DFT results

Task: estimate the TASK on r²SCAN geometries result for phosphorus-doped β-Ga2O3 (C2/m) at a doping level of 6.3×10²⁰ cm⁻³ (1.67% of the gallium sites) (dopants: neutral and periodic, site neighbors: 4 O, lattice: undoped r2SCAN, site symmetry: m, SOC: off) (remark: the same calculation in HSE06 missed its lab check).
Answer: a-axis optical effective mass of the pure host with the Fermi level rigidly shifted to give the same electron density 0.488 mₑ, optical mass for E ∥ b in the rigid-band model of the undoped crystal at matched electron density 0.459 mₑ and Drude optical mass along a × b for the undoped host bands rigidly filled with the same number of conduction electrons 0.455 mₑ